Simulation summary

YAG (Y3Al5O12) (Ia-3d), Ti on Al's site, on the 16a site with 6 O neighbours at a mean 1.92 Å by DFT (r2SCAN) → distance between Ti and its nearest neighbor O in the 0 charge state 2.00 Å, Ti off-site displacement, q = 0 0.00 Å, distance between Ti and its nearest neighbor O in the -1 charge state 2.06 Å, Ti off-site displacement, q = -1 0.09 Å
periclase (magnesium oxide), migration of the F interstitial, path: the lowest for long-range travel, charge -1 by hybrid DFT (HSE06) (remark: not checked against measurements) → lowest principal component of the activation elastic dipole tensor, transition state minus the orientation average of the ground state (positive if the crystal expands) -13.4 eV, intermediate principal component of the activation elastic dipole, saddle point minus orientation-averaged ground state (positive if it expands the crystal) 5.0 eV, ΔP_max, largest principal elastic dipole of the transition state after subtracting the orientation-averaged ground-state dipole (positive for dilatation of the crystal) 15.2 eV